Computed values

[r2SCAN] HfPdGa5 (P4/mmm): formation energy per atom = -0.38 eV/atom